hexagonal PdAu₃Cu₂In₃ in P6̄2m, hexagonal, (101̄0) surface, 13.2 Å thin film by DFT-r2SCAN (remark: doubtful) => DOS within ~0.2 eV of EF 0.303 states/eV per atom
Nb2B3 in Cmcm, (001) surface, 4.7 Å film by DFT-PBEsol (remark: doubtful) => DOS within ~0.2 eV of EF 0.418 states/eV per atom
YPdNiIn, (110)-oriented film, roughly 9 Å in thickness, outermost In sites occupied by Pb by HISS+SOC => DOS within ~0.2 eV of EF 0.446 states/eV per atom
tetragonal TaPd in P4/nmm, tetragonal by DFT-PBEsol => DOS within ~0.2 eV of EF 0.556 states/eV per atom, mean Fermi velocity ⟨vF⟩ 4.759 10⁵ m/s
TiMoSeTe3 in C2/m, sheet, 1 layer by DFT-HSE06 => DOS within ~0.2 eV of EF 0.282 states/eV per atom
monoclinic AuO in C2/c, monoclinic, (001) surface, 10.2 Å thin film by DFT-PBEsol => DOS within ~0.2 eV of EF 0.754 states/eV per atom
tetragonal BaNiGa₃ in I4mm, tetragonal, (100) surface, 4.4 Å thin film by DFT-HSE06 => DOS within ~0.2 eV of EF 0.693 states/eV per atom
monoclinic Sr₂Ga₂Ge in C2/m, monoclinic, (010) surface, 6.3 Å thin film by DFT-HSE06 => DOS within ~0.2 eV of EF 0.384 states/eV per atom